First-principles data

Calculations on tetragonal MnAl (001) deposited on tetragonal HgCdTe2 (001) [zincblende (100)] with r²SCAN+rVV10 with HSE06 band edges (remark: this method failed a lab check: a barrier's change between two metals on one substrate) yield a Schottky barrier height for electrons of -0.51 eV and a Schottky barrier height for holes of 0.94 eV.
With r²SCAN with hybrid band edges, we obtain for the a-Ga0.6Y0.4O1.5–SiGe interface (remark: a learned potential made the glass; this method failed its lab check) an electron barrier height of 0.778 eV and a hole barrier height of 3.65 eV.
Calculations on the NbSn2/AlN (000-1) metal-semiconductor junction with r²SCAN with HSE06 band edges (remark: this method failed its lab check) yield a Schottky barrier height for electrons of 1.90 eV and a Schottky barrier height for holes of 3.71 eV.
Calculations on a Rh (001) coating on SnO2 (110) with r²SCAN+rVV10 with HSE06 band edges yield a Schottky barrier height for electrons of 0.14 eV.
Calculations on orthorhombic YSi (111) deposited on cubic SiGe (110) with r²SCAN+rVV10 with HSE06 band edges (remark: this method failed a lab check: a barrier's change between two metals on one substrate) yield a Schottky barrier height for electrons of 0.90 eV and a Schottky barrier height for holes of 0.11 eV.
With r²SCAN with HSE06 band edges, we obtain for the ErSi/Si (110) metal-semiconductor junction, with Y segregated at the interface (remark: this method failed its lab check; 4f levels left out) a Schottky barrier height for electrons of 0.52 eV and a Schottky barrier height for holes of 0.60 eV.
With r²SCAN with HSE06 band edges, we obtain for Au2Bi on InAlP2(110) (remark: this method failed its lab check) a Schottky barrier height for electrons of 1.37 eV and a Schottky barrier height for holes of 0.86 eV.
Calculations on cubic TiC (100) deposited on orthorhombic AlGaN2 (010) [wurtzite (10-10)] with r²SCAN+rVV10 with HSE06 band edges (remark: this method failed a lab check: a barrier's change between two metals on one substrate) yield a Schottky barrier height for electrons of 1.96 eV and a Schottky barrier height for holes of 2.43 eV.